{"formula": "monoclinic Y2CaTe2Se2", "sg": "P2/m, No. 10", "xc": "r2SCAN+rVV10", "m* of holes at 3° from the a-axis [m_0]": 0.47, "effective mass of holes in the b direction [m_0]": 0.64, "effective mass of holes at 3° to the ab-plane normal [m_0]": 1.1}
{"formula": "tetragonal NiFe4", "sg": "I4/m, No. 87", "xc": "r2SCAN meta-GGA", "G [GPa]": 74.8, "Young's modulus [GPa]": 198, "Poisson's ratio": 0.32, "crystallographic density D_x [g cm⁻³]": 8.07, "bulk modulus of elasticity [GPa]": 185, "universal elastic anisotropy (A_U)": 2.3, "measured": "Fe0.8Ni0.2 (alloy, ε (hcp), P63/mmc): bulk modulus = 171.8 GPa (high-pressure phase, extrapolated to zero pressure, diamond-anvil XRD)"}
{"formula": "Ni2IrTe6", "sg": "C2/m", "xc": "r2SCAN+rVV10", "mean Bader charge on nickel atoms [e]": 0.07, "mean Bader charge on iridium atoms [e]": -0.40, "mean Bader charge on tellurium atoms [e]": 0.04}
{"formula": "CaY4S6", "sg": "Cmcm", "xc": "r2SCAN meta-GGA", "electronic density of states at the Fermi level N(E_F) [per eV per atom]": 0.29}
{"formula": "C4H14F5InN2", "sg": "Ibam", "xc": "r2SCAN + SOC", "magnitude of the valence-band spin splitting [meV]": 0.00, "spin-splitting parameter α of the valence band [eV Å]": 0.00, "conduction-band spin splitting [meV]": 0.00, "spin-splitting coefficient α for conduction electrons [eV Å]": 0.00}
{"formula": "triclinic PdS6Br2", "sg": "P-1, No. 2", "xc": "r2SCAN+rVV10", "V/N [Å³ per atom]": 23.6}
{"formula": "orthorhombic HoPS", "sg": "Pnma, No. 62", "xc": "r2SCAN meta-GGA", "mean Bader charge on holmium atoms [e]": 1.88, "mean Bader charge on phosphorus atoms [e]": -0.58, "mean Bader charge on sulfur atoms [e]": -1.31}
{"formula": "orthorhombic IrRuNiTa", "sg": "Pmmm, No. 47", "xc": "r2SCAN meta-GGA", "second-order elastic constant C44 [GPa]": 195, "second-order elastic constant C55 [GPa]": 204, "second-order elastic constant C66 [GPa]": 203}
{"formula": "PbGd2F8", "sg": "C2/m", "xc": "r2SCAN shifted to the HSE06 gap", "photon energy hν at the 1 per micron onset of direct absorption [eV]": 7.38, "calculated E_onset − E_g [eV]": 0.11, "photon energy hν at the 10 per micron onset of direct absorption [eV]": 7.41, "optical absorption coefficient for vertical transitions at a wavelength of 589 nm [per μm]": 0.00, "limiting efficiency of a 0.5-micrometre-thick solar cell based on the direct absorption spectrum [%]": 0.0}
{"formula": "Pt2AgAu", "sg": "R3m", "xc": "r2SCAN meta-GGA", "remark": "metallic, and in good metals electrons carry most of the heat", "Pugh's ratio B/G": 3.68, "longitudinal wave velocity [km s⁻¹]": 3.83, "transverse speed of sound [km s⁻¹]": 1.71, "mean acoustic wave velocity [km s⁻¹]": 1.93, "θ_Debye [K]": 227, "κ_L,min [W/mK]": 0.63}
{"formula": "monoclinic WLiNaF6", "sg": "C2/c, No. 15", "xc": "r2SCAN+U", "tungsten site moment [μ_B]": 0.93}
{"formula": "orthorhombic CoSc3C4", "sg": "Immm, No. 71", "xc": "r2SCAN meta-GGA", "mean Bader charge on scandium atoms [e]": 1.67, "mean Bader charge on cobalt atoms [e]": 0.12, "mean Bader charge on carbon atoms [e]": -1.28}
{"formula": "orthorhombic AuLi7N2", "sg": "Cmmm, No. 65", "xc": "r2SCAN meta-GGA", "enthalpy of formation [eV/atom]": -0.45}
{"formula": "Zr4Ir", "sg": "I4/m", "xc": "r2SCAN meta-GGA", "unscreened intraband plasma energy [eV]": 4.26, "minimum unscreened ħω_p over polarizations [eV]": 3.75, "lowest plasmon energy [eV]": 17.09, "−ε′/ε″ (633 nm)": 0.19, "opaque-surface solar absorptance α_sol [%]": 37, "visible light transmission (VLT) through a 10 nm film [%]": 20}
{"formula": "orthorhombic Cu3MgSi2", "sg": "Immm, No. 71", "xc": "r2SCAN meta-GGA", "d_NN(Cu–Si) [angstrom]": 2.31, "d_NN(Mg–Cu) [angstrom]": 2.62}
{"formula": "orthorhombic Ba4PCl5", "sg": "Immm, No. 71", "xc": "r2SCAN+rVV10 shifted to the HSE06 gap", "refractive index at 589 nm for light polarized along a": 2.14, "index of refraction along b at a wavelength of 589 nm": 2.01, "refractive index along the c axis at 589 nm": 2.05}
{"formula": "orthorhombic In3AgPt2Y2La", "sg": "Amm2, No. 38", "xc": "r2SCAN meta-GGA", "electronic density of states at the Fermi level N(E_F) [per eV per atom]": 0.48}
{"formula": "monoclinic Ca4LiF10", "sg": "C2/m, No. 12", "xc": "r2SCAN meta-GGA", "electric field gradient V_zz at Li [×10²¹ V/m²]": -0.194, "EFG asymmetry parameter η at the Li site": 0.64, "absolute value of the nuclear quadrupole coupling constant of lithium [MHz]": 0.187, "highest-frequency Li NQR line [MHz]": 0.100}
{"formula": "orthorhombic ZnY4S2", "sg": "Cmcm, No. 63", "xc": "r2SCAN meta-GGA", "average Bader volume per Y atom [Å^3]": 19.2, "average Bader volume per Zn atom [Å^3]": 38.0, "average Bader volume per S atom [Å^3]": 27.2}
{"formula": "rhombohedral Pt3B2", "sg": "R-3c, No. 167", "xc": "r2SCAN meta-GGA", "second-order elastic constant C11 [GPa]": 381, "second-order elastic constant C12 [GPa]": 228, "second-order elastic constant C13 [GPa]": 219, "second-order elastic constant C33 [GPa]": 267, "second-order elastic constant C44 [GPa]": 126, "second-order elastic constant C14 [GPa]": -4.6}
{"formula": "triclinic InSe3", "sg": "P1, No. 1", "xc": "r2SCAN+rVV10", "DOS effective mass m_d* of the conduction band [m_0]": 0.65, "300 K effective density of conduction-band states N_C [cm^-3]": 1.3e+19, "CB1–CB2 separation [eV]": 0.67, "hole effective mass [m_0]": 1.1, "m_dh* [m_0]": 1.8, "valence band effective density of states N_v at room temperature [cm^-3]": 6.2e+19}
{"formula": "hexagonal Ti4SiC2As", "sg": "P-6m2, No. 187", "xc": "r2SCAN meta-GGA", "calculated bandgap [eV]": 0.00}
{"formula": "tetragonal AuKO", "sg": "I4/mmm, No. 139", "xc": "r2SCAN meta-GGA", "mean Bader charge on potassium atoms [e]": 0.83, "mean Bader charge on gold atoms [e]": 0.22, "mean Bader charge on oxygen atoms [e]": -1.05}
{"formula": "orthorhombic NpAuKTe3", "sg": "Cmcm, No. 63", "xc": "r2SCAN+rVV10", "V/N [Å³ per atom]": 31.9}